Relaxed structures from a DFT study of P on As's site at the Ga core of the 30° Shockley partial in GaAs (F-43m)

They can include metastable forms and reference structures, such as a clean host or a free molecule. Learned potentials proposed many of the starting structures, and made any amorphous part.

The defect in the dipole's cell (As287Ga288P, charge +2), relaxed in r2SCAN:
576
Lattice="21.4436 -19.6645 0.9696 20.3312 19.6645 -0.8532 0 0 16.0337" pbc="T T T"
As 12.494 9.401 -0.356
Ga 28.722 10.22 -0.292
As 17.194 6.132 -0.183
Ga 26.447 6.948 -0.193
As 19.486 9.396 -0.167
As 26.423 9.394 -0.208
Ga 14.825 10.218 -0.241
Ga 21.801 10.209 -0.159
As 14.848 12.685 -0.222
Ga 24.112 13.478 -0.155
As 21.909 2.851 -0.064
Ga 17.261 3.681 -0.114
Ga 24.207 3.674 -0.082
As 24.148 6.124 -0.147
Ga 19.513 6.942 -0.149
As 21.803 12.663 -0.129
Ga 17.183 13.488 -0.144
As 17.245 15.946 -0.065
As 24.134 15.931 -0.084
Ga 19.578 16.779 -0.035
As 12.971 -0.459 0.142
Ga 15.217 0.412 0.056
Ga 22.033 0.4 0.054
Ga 12.989 -2.919 0.286
Ga 26.849 -2.875 0.264
As 29.29 -6.952 0.414
As 31.644 -3.614 0.435
Ga 10.73 -6.305 0.465
Ga 31.618 -6.1 0.512
As 10.758 -3.897 0.473
As 8.393 -7.012 0.59
Ga 6.099 -2.903 0.714
Ga 33.999 -2.812 0.849
As 6.136 -0.43 0.851
Ga 3.898 0.441 0.954
As 41.193 -0.419 1.073
Ga 38.901 0.421 1.128
As 34.135 -0.36 1.215
As 4.22 2.882 1.196
Ga 6.583 3.682 1.264
As 6.636 6.139 1.369
Ga 34.486 3.76 1.492
As 34.53 6.196 1.527
Ga 8.982 6.92 1.559
Ga 11.327 10.239 1.623
As 11.428 2.805 1.683
As 32.188 3.002 1.687
As 13.689 6.127 1.723
Ga 29.896 7.013 1.686
As 29.89 9.446 1.696
As 9.579 -0.623 1.761
Ga 13.744 3.67 1.8
As 27.615 6.144 1.801
Ga 16.015 6.945 1.804
As 15.998 9.403 1.777
As 22.958 9.391 1.843
Ga 18.323 10.213 1.834
Ga 25.266 10.207 1.806
As 25.26 12.656 1.832
As 18.434 2.857 1.916
As 25.373 2.856 1.926
Ga 20.743 3.673 1.929
Ga 27.658 3.694 1.88
As 20.677 6.125 1.865
Ga 22.987 6.94 1.859
As 18.337 12.67 1.863
Ga 20.657 13.488 1.885
Ga 23.023 16.774 1.948
As 30.034 -0.417 2.01
Ga 25.499 0.406 2.048
As 20.706 15.944 1.962
As 16.285 -0.415 2.117
As 23.21 -0.424 2.068
Ga 11.765 0.392 2.075
Ga 18.583 0.409 2.076
As 18.726 -16.786 2.192
Ga 21.045 -15.955 2.162
As 21.107 -13.502 2.244
As 21.042 -3.687 2.196
Ga 16.413 -2.867 2.218
Ga 23.352 -2.875 2.205
Ga 16.504 -12.66 2.304
Ga 23.429 -12.686 2.257
As 16.505 -10.214 2.329
As 23.449 -10.23 2.289
Ga 18.815 -9.402 2.287
Ga 25.774 -9.422 2.336
As 18.791 -6.951 2.273
As 25.764 -6.964 2.313
Ga 14.159 -6.154 2.349
Ga 21.102 -6.139 2.26
As 14.12 -3.702 2.305
As 28.045 -3.691 2.304
Ga 30.359 -2.84 2.349
Ga 28.088 -6.151 2.389
Ga 9.555 -3.011 2.404
Ga 32.161 0.658 2.368
As 30.448 -10.268 2.489
Ga 11.876 -9.431 2.465
As 11.863 -6.992 2.492
As 32.793 -6.947 2.546
Ga 7.233 -6.202 2.61
Ga 35.132 -6.157 2.746
As 7.249 -3.759 2.664
Ga 7.486 0.41 2.742
As 35.19 -3.695 2.825
Ga 37.545 -2.891 2.918
As 2.824 -0.425 2.959
Ga 0.542 0.423 3.009
As 37.778 -0.435 3.118
Ga 35.505 0.384 3.184
As 7.795 2.822 3.257
As 35.619 2.865 3.437
Ga 10.17 3.579 3.609
As 10.163 6.065 3.596
Ga 33.38 7.002 3.551
Ga 31.075 3.86 3.697
As 31.052 6.27 3.681
Ga 12.492 6.922 3.702
As 12.494 9.397 3.653
Ga 28.731 10.233 3.72
As 14.928 2.853 3.848
As 17.188 6.128 3.827
Ga 26.455 6.957 3.81
As 19.486 9.396 3.842
As 26.429 9.405 3.8
Ga 14.825 10.212 3.771
As 14.848 12.676 3.791
As 21.916 2.854 3.945
As 28.84 2.867 3.859
Ga 17.252 3.673 3.899
Ga 24.212 3.677 3.923
As 24.155 6.128 3.862
Ga 19.508 6.941 3.861
Ga 21.803 10.213 3.85
As 21.812 12.67 3.879
Ga 17.179 13.483 3.87
Ga 24.126 13.489 3.854
As 24.175 15.948 3.924
Ga 28.909 0.392 4.029
As 17.236 15.94 3.952
Ga 19.564 16.773 3.98
As 19.772 -0.417 4.077
As 26.632 -0.425 4.085
Ga 15.062 0.409 4.09
Ga 22.063 0.405 4.065
As 22.184 -16.783 4.158
Ga 17.584 -15.951 4.213
Ga 24.515 -15.954 4.176
As 17.581 -3.688 4.22
As 24.53 -3.695 4.231
Ga 19.882 -2.868 4.192
As 12.736 -0.436 4.198
As 17.644 -13.497 4.288
As 24.585 -13.5 4.264
Ga 19.957 -12.678 4.256
Ga 26.918 -12.691 4.331
As 19.968 -10.223 4.288
Ga 15.354 -9.404 4.346
Ga 22.285 -9.41 4.289
As 15.331 -6.959 4.338
As 22.267 -6.956 4.274
Ga 17.635 -6.139 4.279
Ga 24.586 -6.15 4.301
Ga 12.942 -2.884 4.298
Ga 26.842 -2.872 4.27
As 13.053 -10.233 4.432
As 26.95 -10.229 4.353
As 29.297 -6.943 4.416
As 31.658 -3.592 4.413
Ga 29.284 -9.419 4.465
Ga 10.671 -6.137 4.484
Ga 31.625 -6.082 4.508
As 10.638 -3.66 4.497
As 8.383 -6.988 4.602
Ga 6.166 -2.905 4.718
Ga 34.039 -2.855 4.831
As 6.403 -0.441 4.813
Ga 4.075 0.415 4.931
Ga 32.26 0.655 4.866
As 41.161 -0.427 5.106
As 34.387 -0.432 5.217
Ga 38.888 0.423 5.16
As 4.245 2.871 5.196
Ga 6.596 3.671 5.258
As 6.646 6.133 5.365
Ga 34.518 3.773 5.458
As 34.543 6.206 5.53
As 32.239 2.983 5.633
Ga 8.986 6.92 5.56
Ga 11.326 10.242 5.628
As 11.386 2.782 5.714
As 13.677 6.11 5.737
Ga 29.895 7.021 5.704
As 29.89 9.451 5.713
Ga 13.723 3.646 5.818
Ga 27.662 3.695 5.836
As 27.616 6.147 5.807
Ga 16.006 6.936 5.815
As 15.994 9.396 5.789
Ga 18.321 10.208 5.843
Ga 25.264 10.202 5.815
As 25.254 12.65 5.847
As 18.438 2.858 5.922
As 25.377 2.858 5.934
Ga 20.745 3.674 5.935
As 20.679 6.125 5.872
Ga 22.988 6.939 5.864
As 22.957 9.39 5.851
As 18.338 12.667 5.873
Ga 20.659 13.487 5.892
Ga 23.029 16.781 5.946
As 30.262 -0.35 5.991
As 20.71 15.945 5.967
As 16.307 -0.421 6.066
As 23.211 -0.421 6.098
Ga 18.597 0.41 6.052
Ga 25.5 0.408 6.075
As 18.724 -16.782 6.198
Ga 21.042 -15.95 6.173
As 21.046 -3.684 6.212
Ga 16.414 -2.871 6.212
Ga 23.356 -2.872 6.217
As 21.107 -13.497 6.252
Ga 16.515 -12.653 6.306
Ga 23.428 -12.676 6.267
As 16.51 -10.208 6.341
As 23.453 -10.221 6.297
Ga 18.82 -9.398 6.298
Ga 25.779 -9.411 6.345
As 25.777 -6.951 6.32
As 18.793 -6.948 6.287
Ga 14.164 -6.157 6.343
Ga 21.105 -6.137 6.273
As 14.122 -3.707 6.284
As 28.076 -3.667 6.3
Ga 30.394 -2.794 6.326
Ga 11.626 0.381 6.271
Ga 11.878 -9.435 6.434
As 11.867 -6.998 6.433
Ga 28.104 -6.133 6.39
As 30.45 -10.267 6.493
As 32.79 -6.943 6.548
Ga 7.226 -6.215 6.634
Ga 9.523 -3.009 6.622
As 7.224 -3.776 6.712
Ga 35.132 -6.169 6.761
As 35.188 -3.707 6.842
Ga 37.539 -2.891 6.937
As 2.854 -0.416 6.912
Ga 7.346 0.431 6.942
Ga 0.563 0.423 6.987
As 37.758 -0.43 7.163
Ga 35.504 0.457 7.214
As 9.514 -0.617 7.251
As 7.757 2.85 7.285
As 35.627 2.906 7.438
Ga 33.383 7.015 7.548
Ga 10.148 3.598 7.631
Ga 31.071 3.776 7.634
As 10.154 6.078 7.607
As 31.076 6.21 7.675
Ga 12.488 6.927 7.71
As 12.493 9.402 7.659
Ga 28.723 10.22 7.735
As 17.193 6.133 7.835
Ga 26.45 6.947 7.815
As 26.424 9.393 7.81
Ga 14.825 10.213 7.784
As 14.849 12.68 7.808
As 14.948 2.85 7.855
As 28.821 2.896 7.855
Ga 17.259 3.682 7.903
Ga 24.21 3.676 7.927
As 24.149 6.125 7.871
Ga 19.512 6.943 7.868
As 19.485 9.396 7.851
Ga 21.801 10.209 7.858
As 21.802 12.663 7.889
Ga 17.183 13.485 7.88
Ga 24.112 13.479 7.864
As 24.134 15.932 7.935
Ga 29.017 0.457 7.953
As 21.912 2.852 7.954
As 17.245 15.945 7.963
Ga 19.579 16.778 7.991
As 19.736 -0.414 8.093
As 26.731 -0.414 8.073
Ga 15.215 0.412 8.073
Ga 22.038 0.402 8.081
As 22.19 -16.783 8.162
Ga 24.523 -15.957 8.177
Ga 17.605 -15.942 8.224
As 17.567 -3.682 8.23
As 24.551 -3.683 8.238
Ga 19.871 -2.864 8.201
As 12.969 -0.459 8.159
As 17.65 -13.491 8.296
As 24.588 -13.502 8.265
Ga 19.963 -12.673 8.266
Ga 26.923 -12.701 8.334
As 19.976 -10.219 8.297
Ga 22.293 -9.405 8.299
As 15.317 -6.953 8.349
As 22.278 -6.95 8.282
Ga 17.625 -6.134 8.289
Ga 24.599 -6.14 8.308
Ga 12.988 -2.919 8.303
Ga 26.872 -2.867 8.268
As 13.033 -10.208 8.439
As 26.951 -10.235 8.359
Ga 15.345 -9.401 8.353
As 29.293 -6.947 8.423
As 31.636 -3.606 8.415
Ga 29.283 -9.425 8.471
Ga 10.73 -6.304 8.483
Ga 31.62 -6.098 8.517
As 10.757 -3.897 8.49
As 8.393 -7.012 8.613
Ga 6.098 -2.902 8.732
Ga 33.996 -2.895 8.833
As 6.135 -0.429 8.871
Ga 3.897 0.442 8.977
As 41.197 -0.421 9.118
As 34.284 -0.429 9.175
Ga 38.907 0.422 9.177
As 4.219 2.883 9.215
Ga 6.582 3.682 9.281
As 6.636 6.14 9.386
Ga 34.55 3.781 9.473
As 34.54 6.21 9.533
Ga 32.215 0.666 9.582
Ga 8.982 6.921 9.576
Ga 11.326 10.239 9.638
As 11.427 2.806 9.7
As 32.229 3.044 9.666
As 13.688 6.127 9.74
Ga 29.911 6.988 9.7
As 29.897 9.427 9.718
As 9.58 -0.624 9.777
Ga 13.743 3.671 9.817
As 27.619 6.147 9.815
Ga 16.015 6.944 9.824
As 15.998 9.402 9.8
Ga 25.265 10.205 9.822
As 25.261 12.654 9.849
As 18.432 2.857 9.931
As 25.378 2.856 9.939
Ga 20.741 3.674 9.943
Ga 27.655 3.702 9.857
As 20.676 6.125 9.881
Ga 22.985 6.941 9.873
As 22.958 9.392 9.859
Ga 18.323 10.211 9.853
As 18.337 12.669 9.884
Ga 20.658 13.486 9.904
As 20.708 15.942 9.984
Ga 23.025 16.774 9.968
As 16.281 -0.416 10.133
As 23.242 -0.418 10.086
As 30.141 -0.408 10.067
Ga 11.764 0.393 10.092
Ga 18.578 0.409 10.092
Ga 25.543 0.408 10.058
As 18.731 -16.782 10.211
Ga 21.051 -15.952 10.184
As 21.052 -3.682 10.213
Ga 16.412 -2.868 10.235
Ga 23.364 -2.87 10.22
As 21.11 -13.499 10.262
Ga 16.519 -12.654 10.314
Ga 23.433 -12.682 10.275
As 16.509 -10.21 10.344
As 23.455 -10.225 10.306
Ga 18.82 -9.398 10.303
As 25.776 -6.954 10.329
As 18.795 -6.948 10.29
Ga 21.108 -6.135 10.276
As 14.119 -3.704 10.322
As 28.072 -3.676 10.316
Ga 25.78 -9.415 10.352
Ga 14.158 -6.156 10.366
Ga 28.103 -6.143 10.403
Ga 9.555 -3.011 10.421
Ga 30.408 -2.867 10.372
As 30.448 -10.266 10.505
Ga 11.878 -9.436 10.478
As 11.863 -6.997 10.509
As 32.789 -6.944 10.559
Ga 7.232 -6.201 10.629
As 7.25 -3.758 10.682
Ga 35.126 -6.156 10.774
Ga 7.49 0.411 10.759
As 35.172 -3.682 10.857
Ga 37.53 -2.891 10.939
As 2.826 -0.426 10.985
Ga 0.545 0.423 11.042
As 37.695 -0.424 11.155
Ga 35.42 0.453 11.262
As 7.796 2.823 11.274
As 35.612 2.904 11.466
Ga 10.17 3.58 11.626
As 10.163 6.066 11.613
Ga 33.391 6.992 11.565
Ga 31.04 3.788 11.706
As 31.074 6.213 11.697
Ga 12.492 6.923 11.719
As 12.493 9.399 11.669
Ga 28.734 10.226 11.734
As 17.188 6.126 11.844
Ga 26.453 6.956 11.824
As 26.43 9.403 11.816
Ga 14.823 10.216 11.791
As 14.843 12.684 11.816
As 14.927 2.852 11.864
As 28.801 2.893 11.88
Ga 17.252 3.671 11.915
Ga 24.21 3.679 11.934
As 24.153 6.129 11.876
Ga 19.508 6.94 11.878
As 19.487 9.395 11.859
Ga 21.803 10.211 11.867
As 21.814 12.667 11.896
Ga 17.177 13.487 11.887
Ga 24.128 13.488 11.87
As 24.179 15.946 11.941
As 21.915 2.854 11.957
As 17.228 15.946 11.971
Ga 19.56 16.774 11.998
As 19.771 -0.418 12.087
As 26.693 -0.424 12.1
Ga 15.059 0.408 12.106
Ga 22.063 0.405 12.07
Ga 28.962 0.46 12.054
As 22.186 -16.782 12.181
Ga 24.517 -15.953 12.195
Ga 17.604 -15.949 12.236
As 17.581 -3.69 12.235
As 24.544 -3.688 12.247
Ga 19.882 -2.869 12.206
As 12.734 -0.438 12.214
As 17.642 -13.495 12.307
As 24.585 -13.499 12.282
Ga 19.959 -12.676 12.274
Ga 26.919 -12.69 12.349
As 19.97 -10.221 12.305
Ga 22.289 -9.408 12.306
As 22.273 -6.952 12.29
Ga 17.634 -6.141 12.295
Ga 24.594 -6.145 12.318
Ga 12.941 -2.885 12.315
Ga 26.865 -2.878 12.287
As 13.05 -10.241 12.447
As 26.951 -10.227 12.371
Ga 15.353 -9.41 12.362
As 15.329 -6.964 12.354
As 29.298 -6.941 12.436
Ga 29.285 -9.42 12.482
Ga 10.671 -6.14 12.5
Ga 31.631 -6.099 12.534
As 10.637 -3.663 12.513
As 31.657 -3.601 12.451
As 8.384 -6.993 12.618
Ga 6.168 -2.904 12.734
As 6.41 -0.441 12.83
Ga 34.011 -2.813 12.861
Ga 4.085 0.415 12.948
As 41.128 -0.424 13.124
P 34.261 -0.407 13.191
Ga 38.843 0.423 13.187
As 4.248 2.871 13.213
Ga 6.598 3.672 13.275
As 6.647 6.134 13.382
Ga 34.54 3.792 13.506
As 34.535 6.218 13.56
Ga 8.987 6.921 13.577
Ga 11.328 10.24 13.647
Ga 32.255 0.639 13.669
As 11.386 2.782 13.731
As 32.231 3.025 13.701
Ga 29.902 6.997 13.72
As 29.893 9.433 13.722
Ga 13.724 3.646 13.834
As 13.677 6.11 13.753
As 27.611 6.151 13.825
Ga 16.007 6.934 13.831
As 15.995 9.395 13.804
Ga 25.264 10.201 13.831
As 18.438 2.856 13.937
As 25.363 2.856 13.948
Ga 27.638 3.708 13.888
As 20.679 6.124 13.888
Ga 22.987 6.938 13.88
As 22.957 9.389 13.867
Ga 18.321 10.208 13.858
As 25.255 12.648 13.863
As 18.339 12.666 13.886
Ga 20.66 13.486 13.906
Ga 20.746 3.673 13.95
As 20.712 15.943 13.979
Ga 23.03 16.781 13.96
As 16.306 -0.422 14.08
As 23.206 -0.424 14.097
As 30.153 -0.416 14.094
Ga 18.596 0.408 14.064
Ga 25.493 0.406 14.076
As 18.719 -16.785 14.225
Ga 21.041 -15.951 14.194
As 21.045 -3.686 14.226
Ga 16.413 -2.873 14.227
Ga 23.355 -2.874 14.23
As 21.102 -13.498 14.271
Ga 16.516 -12.654 14.33
Ga 23.425 -12.678 14.285
As 23.45 -10.223 14.314
Ga 18.818 -9.4 14.316
As 25.772 -6.956 14.339
As 18.791 -6.95 14.304
Ga 21.103 -6.139 14.288
As 14.121 -3.71 14.3
As 28.065 -3.68 14.332
Ga 11.628 0.382 14.289
As 16.506 -10.21 14.36
Ga 25.777 -9.416 14.363
As 11.866 -7.003 14.448
Ga 14.163 -6.161 14.359
Ga 28.1 -6.146 14.416
Ga 30.4 -2.877 14.398
As 30.45 -10.266 14.512
Ga 11.877 -9.442 14.452
As 32.788 -6.944 14.575
Ga 7.227 -6.214 14.647
Ga 9.524 -3.01 14.638
As 7.225 -3.776 14.727
Ga 35.121 -6.14 14.776
As 35.163 -3.666 14.87
As 2.856 -0.417 14.92
Ga 37.522 -2.884 14.952
Ga 0.565 0.423 14.99
Ga 7.35 0.432 14.958
As 37.659 -0.419 15.168
As 9.517 -0.617 15.269
Ga 35.364 0.44 15.254
As 7.759 2.85 15.302
As 35.599 2.893 15.481
Ga 10.149 3.598 15.648
As 10.155 6.078 15.624
Ga 33.372 7.013 15.588
As 31.064 6.209 15.704
Ga 12.489 6.926 15.728
Ga 31.043 3.775 15.751
As 14.949 2.85 15.871
As 28.793 2.891 15.885
Ga 28.922 0.452 16.05
As 19.732 -0.416 16.103
As 26.658 -0.424 16.086
As 22.191 -16.784 16.178
Ga 17.586 -15.953 16.247
Ga 24.524 -15.957 16.192
As 17.565 -3.684 16.246
Ga 19.869 -2.866 16.216
As 17.639 -13.499 16.319
As 24.587 -13.503 16.281
Ga 19.954 -12.679 16.286
As 19.969 -10.225 16.314
Ga 22.286 -9.411 16.316
As 22.27 -6.957 16.299
Ga 17.623 -6.136 16.306
Ga 24.589 -6.148 16.327
As 24.535 -3.693 16.255
Ga 26.923 -12.703 16.35
As 26.95 -10.238 16.377
Ga 15.341 -9.403 16.373
As 15.315 -6.955 16.366
As 13.029 -10.209 16.46
Ga 29.282 -9.427 16.491
